Calculated properties

| compound | method | remark | result |
|---|---|---|---|
| cubic carbon (100) on a hexagonal cadmium sulfide (10-10) substrate | r2SCAN+rVV10 | - | shortest interfacial contact distance 1.70 Å |
| TiN(001) on MoO2(−101) (tugarinovite structure) | r2SCAN+rVV10 | this method failed its lab check | reversible work per unit area to separate the interface into two free surfaces 1.87 J/m2; interfacial work of adhesion (bounded above by 2γ of the metal) 1.87 J/m2 |
| crystalline Hf3Al on amorphous HfSiO4 with 2 O/nm² between them | DFT (r2SCAN) | a learned potential made the glass; this method failed its lab check | effective gate work function φ_m,eff 4.052 eV |
| junction between CdMgSe (Cd fraction 0.875) and GaAsSb (Sb fraction 0.8125), (110) orientation, at the in-plane lattice constant of Cd0.875Mg0.125Se | HSE06 + SOC | - | VBO (Cd0.875Mg0.125Se − GaAs0.1875Sb0.8125) -1.531 eV; calculated band gap of Cd0.875Mg0.125Se 1.616 eV; calculated band gap of GaAs0.1875Sb0.8125 0.357 eV |